Simulation summary

Crystal  Case  Method  Remark  Result
third transition state in the aqueous cleavage of the Hf-O bond of Hf(OH)3-OZr(OH)3 (a cluster model of doped or mixed HfO2) by HF2⁻  3 further explicit waters, etchant at 1 mol/L, a path on which the metal first binds the new group; at this point: 2 H transfers  B3LYP-D4/C-PCM  -  Hf-O distance (bond to the leaving group) 2.137 Å; magnitude of the imaginary frequency 856 cm-1
RhCl(PF₃)(a) → Rh(PF₃)(a) + Cl(a) on the Rh(211) facet  -  harmonic transition-state theory on rev-vdW-DF2  this method missed its lab check on barriers  log10 of the forward rate constant in s⁻¹ (200 °C) 12.4; log10 of the forward rate constant in s⁻¹ (300 °C) 12.4; log10 of the forward rate constant in s⁻¹ (400 °C) 12.4; log10 of the backward rate constant in s⁻¹ (300 °C, per site at unit coverages) 10.8